First-principles data

compound; space group; system; functional; remark; result
dissociation of adsorbed MoOBr3 into MoBr3* and O* on Si-terminated t-MoSi2(112) (tetragonal); -; -; rev-vdW-DF2; this method puts whole depositions too far uphill; reaction energy (each species adsorbed separately) -0.79 eV
thermal ALD of NiSi2 on Si-terminated NiSi2(111) from NiCp2, then SiCl4, then H2; -; doses: 10 Pa for 2 s then 100 Pa for 10 s then 100 Pa for 10 s, with 5 s purges; a mean-field microkinetic model on RPBE//rev-vdW-DF2 (worse than guessing on published processes); "this model missed its lab check; growth from the precursor alone may be false; the model has no sink for the precursor's carbon, so any that stays limits growth; saturation is unsure, as dense layers rebuild the surface; no growth of NiSi2; that may be false, as this functional puts deposition too far uphill"; "net Ni growth per cycle (100 °C) 0.00 atoms/nm²; net Si growth per cycle (100 °C) 0.00 atoms/nm²; net Ni growth per cycle (200 °C) 0.00 atoms/nm²; net Si growth per cycle (200 °C) 0.00 atoms/nm²; net Ni growth per cycle (300 °C) 0.00 atoms/nm²; net Si growth per cycle (300 °C) 0.00 atoms/nm²"
amorphous In-Ga-Zn oxide (In:Ga:Zn = 1:4:1); -; "O atom (bonded to 1 In, 2 Ga and 1 Zn; 2.47 Å from the defect) at an O vacancy (charge +2; the missing O was bonded to 3 Ga; nearest metals Ga at 1.8 Å, Ga at 2.1 Å, Ga at 2.3 Å, In at 2.8 Å and Ga at 3.3 Å)"; LAK on r2SCAN geometries; "such values missed their lab check; a learned potential made the glass; includes a lasting rearrangement of the glass"; quadrupole coupling C_Q of ¹⁷O 3.51 MHz
amorphous HfO2 with 6.7 OH per nm²; -; "reaction [C2H3O2]* + Hf(OtBu)4 → OtBu* + [C2H3O2]Hf(OtBu)3* (Hf(OtBu)4 = tetrakis(tert-butoxo)hafnium) at a full inhibitor layer of acetic acid (bound by AcOH + OH* → C2H3O2* + H2O; 6.7 per nm²), 1.19 nm² cell"; optB88-vdW//r2SCAN+rVV10; "not checked against measurements; crowded by its periodic images; from a constrained structure, not a true saddle; one patch of a glass that a learned potential made; other bonds change too"; activation barrier (from the adsorbed state) 2.10 eV
alpha-arsenic selenide; -; B incorporated on the As sublattice, on the 4e site with 3 Se neighbours at a mean 2.42 Å; DD-RSH-CAM; "a charge may not be stable; a lower state may be missing"; "transition level above valence band (0/-2) 2.11 eV; transition level below conduction band (0/-2) 0.07 eV"
AlN (aluminum nitride); No. 186; wurtzite structure, under a constant hydrostatic pressure of 4 GPa, in tension along [2-1-10], other stresses relaxed, stress and strain counted from the hydrostatic state; r2SCAN meta-GGA; -; "strain enthalpy (at 15% tensile strain) 183.6 meV/atom; strain enthalpy (at 16.2% tensile strain) 208.0 meV/atom"
product complex of the gas-phase ligand exchange Cu(dmap)2 + AlH3 → CuH(dmap) + AlH2(dmap); -; "doublet; dmap: 1-dimethylamino-2-propoxide"; ωB97X-D3(BJ); -; "O-Al Mayer bond order (additional bond between the two reactants) 0.59; total Hirshfeld charge on the first reactant's atoms 0.28 e; net spin population on the first reactant's atoms 0.72"
Si3Ge:Al (P-4m2, [Al] = 1.9×10²⁰ cm⁻³, 1.56% of Ge sites); -; ordered alloy, periodic array of neutral dopants, at the undoped r2SCAN lattice, no spin-orbit coupling; r2SCAN meta-GGA; not checked against measurements; "Fermi level below the valence band edge 0.116 eV; Fermi level below the conduction band edge 0.647 eV"